[PBEsol] VO2 [I4/mmm, no. 139], +3% axial strain along [001] at fixed cross-section: net moment = 0.33 μB/atom
[rev-vdW-DF2] Cr2PtSe2Te4 [P3m1, no. 156], +3% biaxial strain parallel to (0001), zero out-of-plane strain: net moment = 0.58 μB/atom
[PBE+U] Sr5Cr3O10 [I4/mmm, no. 139]: net moment = 0.06 μB/atom
[LDA] MnRh [Pm-3m]: net moment = 1.98 μB/atom
[r2SCAN] Fe6GeSi [P4/mmm, no. 123], +2% biaxial strain parallel to (001), zero out-of-plane strain: net moment = 1.95 μB/atom
[LAK] HfFe6Ga6 [Immm, no. 71]: net moment = 1.08 μB/atom
[r2SCAN] NbTi2O6 [P-3m1, no. 164]: net moment = 0.11 μB/atom
[LDA] TiVP2S6, ultrathin sheet, biaxially strained in plane by +1.6%: net moment = 0.10 μB/atom